Calculated properties

r²SCAN gives the neutral barium vacancy (V(Ba)) in Ba2MnReO6 (barium manganese rhenium oxide) (space group I4/mmm) (30-atom simulation cell, with respect to the elemental phases) (remark: doubtful: it includes the strain energy of another functional's geometry) a defect formation energy of 5.13 eV.
PBEsol gives the neutral phosphorus vacancy (V(P)) (site 2 of 3) in In6AlP3As4 (space group Cm) (42-atom simulation cell, with respect to the elemental phases) a defect formation energy of 0.65 eV.
vdW-DF-cx gives the neutral fluorine self-interstitial (F(i)) in LiCaGaF6 (lithium calcium gallium fluoride) (space group P312) (27-atom simulation cell, with respect to the elemental phases) (remark: doubtful: it includes the strain energy of another functional's geometry) a defect formation energy of 0.40 eV.
PBEsol+D3(BJ) predicts that a neutral nitrogen-on-aluminum antisite (N(Al)) in AlBN2 (space group P3m1) (36-atom simulation cell, with respect to the elemental phases) (remark: doubtful: it includes the strain energy of another functional's geometry) has a defect formation energy of 6.28 eV.
HSE06 gives a neutral antimony-on-zinc antisite (Sb(Zn)) in Ca3Au2Zn2Sb4 (calcium gold zinc antimonide) (space group P-3m1) (44-atom simulation cell, with respect to the elemental phases) (remark: doubtful: it includes the strain energy of another functional's geometry) a defect formation energy of 1.87 eV.
HSE06 gives a neutral vanadium-on-titanium antisite in TiV5Sb2 (titanium vanadium antimonide) (space group P-4m2) (32-atom simulation cell, with respect to the elemental phases) (remark: doubtful: it includes the strain energy of another functional's geometry) a defect formation energy of -0.01 eV.
PBEsol predicts that a neutral Pd vacancy in Y3Pd2Si3 (space group P21/m) (32-atom cell, from the pure elements) has a defect formation energy of 2.74 eV.
r²SCAN gives a neutral nickel-on-platinum antisite (Ni(Pt)) in intermetallic Co2PtNi2Al3 (space group Cmmm) (32-atom simulation cell, with respect to the elemental phases) a defect formation energy of 0.39 eV.
PBEsol predicts that the neutral zinc vacancy (V(Zn)) (site 2 of 3) in intermetallic MgLa2Cu3Zn4 (space group P-4m2) (40-atom simulation cell, with respect to the elemental phases) has a defect formation energy of 1.35 eV.
r²SCAN gives the neutral tantalum vacancy (V(Ta)) in ordered Ta0.5Nb0.5Ru3 (space group I4/mmm) (32-atom simulation cell, with respect to the elemental phases) a defect formation energy of 4.53 eV.
PET-MAD-S 1.6 (machine-learned potential) gives a neutral Pd interstitial in PdSbF6 (space group Fm-3m) (32-atom cell, from the pure elements) a defect formation energy of 2.36 eV.
r²SCAN+rVV10 predicts that the neutral gallium vacancy (V(Ga)) in intermetallic Nb2Co2GaBi (space group I-42d) (24-atom simulation cell, with respect to the elemental phases) has a defect formation energy of 5.38 eV.
HSE06 gives the neutral tantalum vacancy (V(Ta)) (site 3 of 3) in TiTa3NbC5 (titanium tantalum niobium carbide) (space group Cm) (30-atom simulation cell, with respect to the elemental phases) (remark: doubtful: it includes the strain energy of another functional's geometry) a defect formation energy of 5.22 eV.
r²SCAN+D3(BJ) predicts that a neutral N vacancy (site 3 of 8) in InAl7N8 (space group Pm) (32-atom cell, from the pure elements) has a defect formation energy of 4.69 eV.
vdW-DF-cx gives neutral hydrogen in an interstitial position (H(i)) in PdTe (palladium telluride) (space group R-3m) (28-atom supercell, Te-rich conditions) (remark: doubtful: it includes the strain energy of another functional's geometry) a defect formation energy of 0.89 eV.
HSE06 predicts that the neutral silver vacancy (V(Ag)) in Ca2RuAgO6 (calcium ruthenium silver oxide) (space group R3) (40-atom simulation cell, with respect to the elemental phases) (remark: doubtful: the cell isn't fully relaxed) has a defect formation energy of 1.29 eV.
AM05 predicts that the neutral francium vacancy (V(Fr)) in FrRb2Ag3Sb2 (francium rubidium silver antimonide) (space group R-3m) (32-atom simulation cell, with respect to the elemental phases) (remark: doubtful: it includes the strain energy of another functional's geometry) has a defect formation energy of 1.71 eV.
r²SCAN+rVV10 predicts that the neutral fluorine vacancy (V(F)) (site 3 of 3) in KFeAgF6 (potassium iron silver fluoride) (space group C2) (27-atom simulation cell, with respect to the elemental phases) (remark: doubtful: the cells may be in different spin or electronic states, so their differences needn't come from the stated change) has a defect formation energy of 2.45 eV.
vdW-DF-cx predicts that the neutral lead vacancy (V(Pb)) (next to 6 S) in Pb7S6Se (space group R-3) (28-atom simulation cell, with respect to the elemental phases) (remark: doubtful: it includes the strain energy of another functional's geometry) has a defect formation energy of 2.27 eV.
r²SCAN+rVV10 gives a neutral niobium-on-manganese antisite (Nb(Mn)) in intermetallic NbMnRu2 (space group P4/mmm) (32-atom simulation cell, with respect to the elemental phases) a defect formation energy of -0.15 eV.
r²SCAN gives a neutral Al vacancy (site 1 of 5) in Ag3Al5 (space group P4mm) (32-atom cell, Al-rich) (remark: doubtful) a defect formation energy of 0.69 eV.
r²SCAN predicts that a neutral Pd vacancy in La4RhPd (space group P4/mcc) (24-atom cell, from the pure elements) has a defect formation energy of 1.86 eV.
TPSS gives a neutral gallium-on-arsenic antisite (Ga(As)) (site 1 of 2) in ordered GaAs0.6Sb0.4 (space group I-4m2) (30-atom simulation cell, with respect to the elemental phases) (remark: doubtful: it includes the strain energy of another functional's geometry) a defect formation energy of 1.76 eV.
HSE06 gives a neutral In vacancy (site 3 of 3) in In6AlSb7 (space group Imm2) (28-atom cell, from the pure elements) (remark: doubtful: it includes the strain energy of another functional's geometry) a defect formation energy of 3.22 eV.